Simulation summary

crystal	space group	case	theory	result
Mg4MnO5	R-3m	-	r²SCAN+U	volumetric mass density 4.00 g/cc; E_hull (compound itself excluded from the hull) 10 meV per atom
Li2In2TeS3	C2	-	r²SCAN+rVV10	volumetric mass density 3.93 g/cc; E_hull (compound itself excluded from the hull) 20 meV per atom; atomisation energy per atom 3.54 eV/atom
GeBrCl2	P4/mmm	-	r²SCAN+rVV10	volumetric mass density 3.07 g/cc; E_hull (compound itself excluded from the hull) 335 meV per atom; atomisation energy per atom 2.64 eV/atom; D(E_F) 0.22 per eV per atom
In2S3	I41/amd	-	hybrid DFT (HSE06)	magnetization M 0.0 μ_B/atom
Mg3NiO4	Pm-3m	temperature: 300	r²SCAN+U	four-phonon scattering fraction for heat-carrying modes at room temperature from the Boltzmann transport equation with r2SCAN+U 6.0 %; mean free path at which the normalized cumulative κ_ph reaches 0.5 at room temperature in r²SCAN+U BTE calculations 204.6 nm; relative increase in r²SCAN+U κ_ph at room temperature with isotope scattering switched off 5.7 %
In2ZrSe3	P2_1/m	-	hybrid DFT (HSE06)	theoretical minimum vertical gap between the valence and conduction bands 0.47 eV
Cu3Zn	I4/mmm	-	r²SCAN, from the Fermi surface	⟨ω_p⟩ 9.40 eV
HfTa2VRe4	R-3m	spin-orbit: if heavy	Eliashberg theory (on r²SCAN's linear response, with PBEsol's spin-orbit correction)	T_c (iso. Eliashberg, r2SCAN, incl. any SOC correction) 0.0 K; anisotropic Eliashberg T_c (r2SCAN, with any spin-orbit correction) 0.0 K; r2SCAN electron-phonon coupling constant λ including any spin-orbit correction 0.27; ω_log (r2SCAN, with any SOC correction) 19.6 meV; r2SCAN electronic specific heat coefficient γ, including any spin-orbit correction 12.00 mJ/(mol K²); λ⟨ω²⟩ 125 meV²
Se2S	C2	-	strained cells' levels (r²SCAN, without spin-orbit coupling)	CBM deformation potential E_def 3.7 eV
CaIr4Sn2Sb10	P1	-	r²SCAN+rVV10	elastic shear modulus 62 GPa; modulus of elasticity 156 GPa
Mg4As2Te	Fd-3m	-	HSEsol	total (electronic + ionic) dielectric constant 11
YPd2Sb	Fm-3m	-	DFT (r2SCAN)	majority-minus-minority spin polarisation of the current 0.00 %; lowest Drude plasma frequency in any crystal direction 3.53 eV; ħω_p (largest principal component) 3.53 eV; ρλ product 23.7 10⁻¹⁶ Ω m²; resistivity–mean free path product along the most favorable axis 23.7 10⁻¹⁶ Ω m²; ρλ figure of merit along the least favorable axis 23.7 10⁻¹⁶ Ω m²
ScAlF6	P312	-	DD-r²SCANH	theoretical VBM–CBM gap 13.2 eV
Tm2O2(O2)	C2/m	-	DFT (r2SCAN)	cell volume per atom 12 A^3/atom
Ca2ReAgH6	Fm-3m	temperature: 600, bands: hse06, doping: 21	Boltzmann transport at a constant relaxation time (r²SCAN's bands fitted to HSE06's, without spin-orbit coupling)	CRTA Seebeck coefficient α at an n-type doping level of 10²¹ cm⁻³ and 600 K -82 μV K⁻¹; conductivity mass for n-type doping of 10²¹ cm⁻³ at 600 K 0.75 m_e; N_v*K* (n-type, n = 10²¹ cm⁻³, T = 600 K) 2.6; peak thermoelectric power factor (PF) for electrons at 600 K with a constant relaxation time of 10 fs 28.4 μW/(cm K²); n-type PF_max (best axis, 600 K, τ = 10 fs) 28.4 μW/(cm K²); best-to-worst-axis S²σ ratio at 600 K, at the electron concentration that maximises the best-axis S²σ 1.0
BaBiO3	Pm-3m	-	r²SCAN+rVV10	absolute reflectance anisotropy between polarizations at 633 nm 0 points; avg. imaginary dielectric constant from band-to-band transitions (800–2500 nm) 0.0; average 700–1350 nm optical absorption per particle volume for a small spherical nanoparticle in water 41.6 μm² per μm³; average 400–700 nm optical absorption per particle volume for a small spherical nanoparticle in water 3.6 μm² per μm³